Compound	Space group	Case	Method	Result
yttrium oxychloride	P4/nmm	-	GW (G₀W₀@PBE)	calculated band-gap energy 6.4 eV
YCo3Ni4O12 (yttrium cobalt nickel oxide)	Im-3	-	PBE+U	maximum local spin moment 2.020 Bohr magnetons
intermetallic Ti3Cu2Al	Pmmn	+2.4% [010] uniaxial strain, lateral dimensions fixed	DFT (LDA)	electronic DOS in a window of about ±0.4 eV centered on the Fermi energy 0.646 states/eV per atom; strain energy 4.125 meV per atom; applied uniaxial stress (σ > 0 for tension) 4.154 GPa
MnVC2 (manganese vanadium carbide)	P-6m2	uniaxial strain ∥ [0001]: -1%	DFT-PBE	electronic DOS in a window of about ±0.2 eV centered on the Fermi energy 0.384 states/eV per atom; ⟨vF⟩ 2.366 10⁵ m/s
ordered ZrSe1.5S0.5	Cm	biaxial ε∥ = +1%, (100) plane	PET-OMat-S+D3(BJ) (machine-learned potential)	mean atomic volume 24 Å3/atom
intermetallic TaW2	I4/mmm	at the lattice parameters of TaNi2	DFT-r2SCAN	electronic DOS in a window of about ±0.2 eV centered on the Fermi energy 0.436 states/eV per atom; ⟨vF⟩ 8.257 10⁵ m/s
TiGeO4	P-4m2	-	DFT-PBE	calculated smallest direct gap 1.985 eV
Pt2Pd3Ge2Sn3	P3m1	-	PET-OMat-S (machine-learned potential)	elastic stiffness constant C44 17.17 GPa; ν (Hill average) 0.465